Simulation summary

With r2SCAN+rVV10, we obtain for Y8Sb3PTe4 (R-3m) a Re(ε) at 633 nm of 6.2 and an imaginary dielectric function ε_2(633 nm) of 4.6.

With r2SCAN+rVV10, we obtain for monoclinic I2 O3 Rb8 (C2/m, no. 12) a ⟨q_Bader⟩(Rb) of 0.77 e, a ⟨q_Bader⟩(O) of -1.49 e and a ⟨q_Bader⟩(I) of -0.84 e.